{"compound": "Ga-doped Ge (Fd-3m, 6.8×10²⁰ cm⁻³, 1.56 at.% substitutional Ga)", "system": "periodic arrangement of neutral dopant atoms, undoped bulk r2SCAN cell dimensions, without spin-orbit coupling, E_CBM evaluated at L", "method": "HSE06 on r2SCAN geometries", "remark": "not checked against measurements", "Fermi level below the valence band edge (undoped host with as many holes in rigid bands) [eV]": 0.322, "density of states at the Fermi level (undoped host with as many holes in rigid bands) [per eV per cm³]": 3.4e+21}
{"compound": "monoclinic HfO2", "space_group": "P21/c", "system": "molybdenum substituting for hafnium, charge-state-specific ground-state geometry", "method": "hybrid DFT (HSE06)", "remark": "the supercell may bias an open shell's anisotropy; not checked against measurements", "slope of the formation energy with tensile biaxial strain in the (001) plane (charge 0) [meV/%]": 44, "slope of the formation energy with tensile strain under uniaxial stress along [100] (charge 0) [meV/%]": 10}
{"compound": "P42/nmc tetragonal HfO2, Al on 12.5% of cation sites, compensating O vacancies on 3.12% of O sites", "system": "in-plane lattice fixed to the polar phase's (111) plane at 0% biaxial strain, most stable orientation of this phase, one Hf28Al4O62 special quasirandom structure", "method": "r2SCAN+rVV10", "remark": "the tetragonal cell is distorted, and is tetragonal only on average", "volume per cation site [Å³]": 32.94, "mean in-plane stress (positive if tensile) [GPa]": 1.0}
{"compound": "SiH2Cl2/fluorinated β-Ga2O3(010) (F_t 2.9 nm⁻², F_br 8.7 nm⁻²)", "system": "molecularly adsorbed at 0.73 per nm²", "method": "ωB97M-V//r2SCAN+rVV10", "remark": "not checked against measurements; the surface is metastable, as it has a lower form; at best metastable, as a reacted form is lower in r2SCAN+rVV10", "adsorption energy (negative if bound) [eV]": -0.84}
{"compound": "gaseous IrCp(PH3)", "system": "name: (cyclopentadienyl)(phosphine)iridium", "method": "PBE0-D3(BJ)//ωB97X-D3(BJ)", "remark": "not checked against measurements", "vertical ionization energy [eV]": 6.39, "adiabatic ionization energy [eV]": 6.16, "vertical electron affinity [eV]": 0.55, "adiabatic electron affinity [eV]": 0.86, "anion vertical detachment energy [eV]": 1.05}
{"compound": "first intermediate in the aqueous cleavage of the Ge-Ge bond of Ge(OH)2-Ge on an edge of a ten-atom cage cut from germanium and capped with H, as on a (100) face (a cluster model of germanium) by HF", "system": "3 further explicit waters, etchant at 1 mol/L, associative path; at this point: adduct", "method": "B3LYP-D4/C-PCM", "Ge-Ge distance (bond to the leaving group) [Å]": 2.462, "Ge-F distance (new bond) [Å]": 2.053, "angle between the new bond and the bond to the leaving group [degrees]": 87}
{"compound": "native copper oxide modeled as Cu2O(100) with 5.6 bridging OH nm⁻²", "system": "reaction MoOF4 → MoOF3* + F*, surface cell area 1.43 nm²", "method": "HSE06-D3(BJ)//r2SCAN+rVV10", "remark": "not checked against measurements", "reaction energy (from the separated reactants to the adsorbed products) [eV]": -0.75}
{"compound": "surface reaction H2O(ads) + O(ads) → 2 OH(ads) on N/Ti-terminated TiN(100)", "method": "optB88-vdW//rev-vdW-DF2", "remark": "the same calculation in rev-vdW-DF2 missed its lab check; a lower minimum lies just before the saddle; the top lies below the separated reactants or products", "activation barrier from the separately adsorbed reactants [eV]": -0.58}
{"compound": "bare tungsten(110)", "system": "reaction Mo(CO)6 → Mo(CO)5* + CO* at a full inhibitor layer of methanethiol (bound by MeSH → CH3S* + ½ H2; 8.1 per nm²), 1.48 nm² periodic slab, gas held at 10 Pa", "method": "transition-state theory on optB88-vdW//r2SCAN+rVV10", "remark": "not checked against measurements; a higher saddle may lie on the way; from a constrained structure, not a true saddle; other bonds change too; the inhibitors move aside, over an unknown barrier; the top may be a constrained point on the way into the layer; with estimated vibrations", "log10 of the rate constant of the reaction from the adsorbed state in s⁻¹ (250 °C)": -20.5}
{"compound": "Ru(CN)(H2O)5²⁺ (aq)", "system": "octahedral, doublet, ligand bound by 1 C; ligand, in any protonation state: cyanide", "method": "B3LYP-D4/C-PCM with no outer waters", "highest harmonic wavenumber [cm-1]": 3800}
{"compound": "wurtzite ZnO", "space_group": "P63mc", "system": "platinum substituting for zinc, charge +1, spin 1/2, about Cs symmetry, nucleus: Pt with 5 O at 2.03 to 2.21 Å, part of the defect and with the most spin", "method": "r2SCAN on HSE06 geometries", "remark": "transition-metal guests' couplings missed their lab check; much of the isotropic part may be the PAW potential's error; the orbital term is left out, and may be large; in a test radical the isotropic part was over 25% off the all-electron value", "isotropic ¹⁹⁵Pt hyperfine coupling a [MHz]": 1656}
{"compound": "reaction Al(CH3)3* → Al(CH3)2* + CH3* on Al-terminated γ-TiAl(110)", "method": "rev-vdW-DF2", "Al-C distance in the transition state (breaking bond) [Å]": 2.45, "magnitude of the transition state's imaginary frequency (rigid slab) [cm-1]": 5, "net Bader charge on the adsorbate in the transition state [e]": -1.10, "zero-point correction to the forward barrier [eV]": 0.01}
{"compound": "the gas-phase dissociation TaF5(NCMe) → TaF5 + MeCN", "system": "NCMe: acetonitrile", "method": "PBE0-D3(BJ)//ωB97X-D3(BJ)", "remark": "not checked against measurements", "bond dissociation energy at 0 K [eV]": 0.94}
{"compound": "amorphous In-Ga-Zn oxide (In:Ga:Zn = 1:1:2)", "system": "O atom (bonded to 2 In and 1 Ga; 3.49 Å from the defect) at an O vacancy (charge +2; the missing O was bonded to 1 In and 3 Zn; nearest metals In at 2.1 Å, Zn at 2.3 Å, Zn at 2.5 Å, Zn at 2.8 Å and Ga at 3.4 Å)", "method": "LAK on r2SCAN geometries", "remark": "such values missed their lab check; a learned potential made the glass", "quadrupole coupling C_Q of ¹⁷O [MHz]": 5.58}
{"compound": "intermediate complex in the ligand exchange WCl6 + AlI3 → WCl5I + AlClI2 in the gas phase", "system": "singlet state, off-pathway, with both old and new bonds present", "method": "ωB97X-D3(BJ)", "Al-Cl distance (bond that the reaction forms) [Å]": 2.21, "Al-Cl Mayer bond order (bond that the reaction forms)": 0.79}
{"compound": "InGaZnO4 (amorphous, low density, 5.53 g/cm³)", "system": "Zn atom (bonded to 4 O; 3.73 Å from the defect) at an O vacancy (charge +2; the missing O was bonded to 2 In and 1 Ga; nearest metals In at 2.2 Å, Ga at 2.3 Å, In at 2.4 Å, In at 3.3 Å and Ga at 3.6 Å)", "method": "HSE06 on r2SCAN geometries", "remark": "such values missed their lab check; a learned potential made the glass", "quadrupole coupling C_Q of ⁶⁷Zn [MHz]": 22.2}
{"compound": "gas-phase dissociation Nb(NtBu)(OH)⁺ → Nb(NtBu)⁺ + OH", "method": "ωB97M-V//ωB97X-D3(BJ)", "remark": "not checked against measurements", "dissociation energy at 0 K [eV]": 4.87}
{"compound": "amorphous Si42C10O64 cell representing H-free SiOC with 9 at.% C", "system": "reaction Si-C + HF → Si-F + H-C of one molecule with one Si-C bond, one typical bond, r(Si–C) = 1.89 Å, CN(attacked Si) = 3 O + 1 C, CN(leaving C) = 4 Si, θ at C = 107°, 114°, 117° relative to the bond", "method": "transition-state theory on r2SCAN+rVV10", "remark": "not checked against measurements; the glass is a bond-switching model; no tunnelling or back reaction", "log10 of the prefactor in s⁻¹ (including the zero-point term, 25 °C)": 14.3, "log10 of the rate constant in s⁻¹ (once the molecule is beside the bond, 400 °C)": -4.0, "log10 of the rate per bond in s⁻¹ (in equilibrium with the gas at 1 bar, 400 °C)": -8.3, "log10 of the prefactor in s⁻¹ (including the zero-point term, 400 °C)": 13.4, "log10 of the rate constant in s⁻¹ (once the molecule is beside the bond, 900 °C)": 3.1, "log10 of the rate per bond in s⁻¹ (in equilibrium with the gas at 1 bar, 900 °C)": -2.4}
{"compound": "the gas-phase reaction GaMe3 + NH3 → GaMe2(NH2) + CH4", "method": "transition-state theory on ωB97M-V//PBE0-D3(BJ)", "remark": "not checked against measurements; the barrier from the reactants' complex may be much higher", "log10 of the rate per molecule in s⁻¹ under 100 Pa of the co-reactant (200 °C)": -5.8, "log10 of the rate per molecule in s⁻¹ under 100 Pa of the co-reactant (300 °C)": -4.3, "log10 of the rate per molecule in s⁻¹ under 100 Pa of the co-reactant (400 °C)": -3.2}
{"compound": "an isolated pair of neutral H atoms", "system": "lowest electronic state found, relative to the separate atoms", "method": "scalar-relativistic CCSD(T)", "remark": "not checked against measurements", "interaction energy (0.25 Å apart) [eV]": 15.46, "interaction energy (0.3 Å apart) [eV]": 8.207, "interaction energy (0.35 Å apart) [eV]": 3.590, "interaction energy (0.4 Å apart) [eV]": 0.563, "interaction energy (0.45 Å apart) [eV]": -1.449, "interaction energy (0.5 Å apart) [eV]": -2.786}
{"compound": "the gas-phase dissociative electron attachment e⁻ + SO → S⁻ + O", "method": "ωB97M-V//ωB97X-D3(BJ)", "remark": "not checked against measurements", "thermochemical threshold energy at 0 K [eV]": 3.27}
{"compound": "monoclinic (P21/c) ZrO2 with Ga on 6.25% of the cation sites and compensating vacancies on 1.56% of the O sites", "system": "clamped to the polar phase's (111) plane at +1% biaxial strain, in its own lowest orientation, one quasi-random Zr30Ga2O63 cell", "method": "DFT (PBEsol)", "remark": "not checked against measurements", "shortest edge of the pseudocubic cell [Å]": 4.935, "middle edge of the pseudocubic cell [Å]": 5.100, "longest edge of the pseudocubic cell [Å]": 5.276}
{"compound": "AlCl3 on C(111):H (diamond, one H per topmost C)", "system": "molecularly adsorbed at 1.14 per nm²", "method": "r2SCAN+rVV10", "remark": "not checked against measurements; counts from the monomer, though the vapour can be largely dimers", "adsorption energy (negative if bound) [eV]": -0.47}
{"compound": "SiO2 on a Si(110) substrate", "system": "Si dangling bond (backed by three Si, a centre of the Pb family) near the interface, 0.8 Å into the Si from interface 2, total charge 0, reaction: Si• + H2 → Si-H + H", "method": "RPBE", "remark": "one path at one site in one model; the released atom ends up bonded, not free; the same calculation in HSE06 missed its lab check", "forward barrier [eV]": 0.90, "reverse barrier [eV]": 0.26, "reaction energy (final less initial state) [eV]": 0.64}
{"compound": "Zr2Si", "space_group": "I4/mcm", "system": "silicon vacancy", "method": "RPBE", "remark": "the same calculation in r2SCAN missed its lab check on diffusion in compounds", "migration barrier (along c) [eV]": 1.52, "activation energy of diffusion, formation plus migration (along c, stoichiometric crystal at 300 °C) [eV]": 3.82}
{"compound": "the reaction Mo((CH3)3CN)2(N(CH3)2)2* + O* → Mo((CH3)3CN)2(CH3NCH2)(N(CH3)2)* + OH* on Mo(110) precovered with 9.1 O per nm²", "system": "1.75 nm² cell", "method": "RPBE//rev-vdW-DF2", "remark": "the clean surface's cell may differ in width", "energy of the transition state less that on the clean surface, both relative to the gas [eV]": 2.75}
{"compound": "Si(111) with one H on each top Si atom", "system": "etch step (*Si)3SiF + H2O(g) → (*Si)2SiF(OH) + *SiH (H2O breaking the Si-Si back bond), 1.15 nm² supercell", "method": "HSE06-D3(BJ)//r2SCAN+rVV10", "remark": "r2SCAN+rVV10 missed its lab check on barriers", "activation barrier (from the adsorbed state) [eV]": 1.80, "transition-state energy (relative to the separated reactants) [eV]": 1.59, "reverse barrier [eV]": 1.68}
{"compound": "molybdenum in place of an titanium atom in amorphous Ti42Si8N50", "system": "mean value over the sites sampled", "method": "RPBE on r2SCAN geometries", "remark": "not checked against measurements; a learned potential made the glass; other atoms move most in some hops; sites were chosen for an easy hop of the host's atom", "activation energy of the vacancy hop relative to Ti's own (barrier difference less binding) [eV]": 0.38}
{"compound": "gaseous NHCl", "system": "name: chlorohydridonitrogen", "method": "ωB97X-D3(BJ)", "zero-point energy [eV]": 0.342}
{"compound": "the gas-phase dissociation Si(OH)2(OMe)⁺ → Si(OH)(OMe) + OH⁺", "method": "ωB97M-V//ωB97X-D3(BJ)", "remark": "not checked against measurements", "dissociation energy at 0 K [eV]": 9.83}
{"compound": "the transition state of the gas-phase oxidative addition Ir(acac)(CO)2 + H2 → IrH2(acac)(CO)2", "system": "singlet path; acac: acetylacetonate", "method": "ωB97X-D3(BJ)", "H-H distance (breaking bond) [Å]": 0.93, "H-H Mayer bond order (breaking bond)": 0.57, "Ir-H distance (shorter forming bond) [Å]": 1.72, "Ir-H Mayer bond order (shorter forming bond)": 0.44, "Ir-H distance (longer forming bond) [Å]": 1.79, "Ir-H Mayer bond order (longer forming bond)": 0.37}
{"compound": "alpha-Al2O3", "space_group": "R-3c", "system": "niobium substituting for aluminum, charge-state-specific ground-state geometry", "method": "hybrid DFT (HSE06)", "remark": "the supercell may bias an open shell's anisotropy; not checked against measurements", "change in formation energy at a hydrostatic volume change of -1.5% (charge 0) [meV]": 257, "change in formation energy at a hydrostatic volume change of +1.5% (charge 0) [meV]": -249, "change in formation energy at -2% biaxial strain in the (001) plane (charge 0) [meV]": 572, "change in formation energy at +2% biaxial strain in the (001) plane (charge 0) [meV]": -556, "change in formation energy at -1% strain under uniaxial stress along [100] in the most favourable orientation (charge 0) [meV]": 98, "change in formation energy at +1% strain under uniaxial stress along [100] in the most favourable orientation (charge 0) [meV]": -100}